{"compound": "PdTi4Te8 (palladium titanium telluride)", "space_group": "P-3m1", "system": "(02-21) slab", "method": "the study of adsorption in BEEF-vdW (on RPBE's structures)", "σ_BEEF-vdW(ΔE_ads(Cl)) [eV]": 0.30}
{"compound": "Zn-Al compound Zn2Al", "space_group": "P4/mmm", "system": "(106) slab, slab: large", "method": "the study of adsorption in BEEF-vdW (on RPBE's structures)", "σ_BEEF-vdW(ΔE_ads(Cl)) [eV]": 0.31, "σ(E_ads) of OH from the BEEF-vdW ensemble [eV]": 0.33, "standard deviation of E_ads(Cl) − E_ads(OH) over the BEEF-vdW ensemble [eV]": 0.22}
{"compound": "C49-titanium disilicide", "system": "(131) slab, slab: large", "method": "the study of adsorption in BEEF-vdW (on RPBE's structures)", "σ_BEEF-vdW(ΔE_ads(Cl)) [eV]": 0.15, "σ(E_ads) of OH from the BEEF-vdW ensemble [eV]": 0.17, "standard deviation of E_ads(Cl) − E_ads(OH) over the BEEF-vdW ensemble [eV]": 0.06}
{"compound": "Ni4Be3Si (nickel beryllium silicide)", "space_group": "R-3m", "system": "(11-20) slab, slab: large", "method": "the study of adsorption in BEEF-vdW (on RPBE's structures)", "σ_BEEF-vdW(ΔE_ads(Cl)) [eV]": 0.16, "σ(E_ads) of OH from the BEEF-vdW ensemble [eV]": 0.30, "standard deviation of E_ads(Cl) − E_ads(OH) over the BEEF-vdW ensemble [eV]": 0.22}
{"compound": "AgMg8Cd7Te16 (silver magnesium cadmium telluride)", "space_group": "P1", "system": "(100) slab, slab: large", "method": "the study of adsorption in BEEF-vdW (on RPBE's structures)", "σ_BEEF-vdW(ΔE_ads(Cl)) [eV]": 0.19}